Calculated properties

TlNiInF6 (P312), on the lattice of TlNiGaF6 by r2SCAN meta-GGA => bulk modulus 62 GPa
hexagonal Zr₅Ta (#189) by HSE06 hybrid DFT => calculated band gap 0.0 eV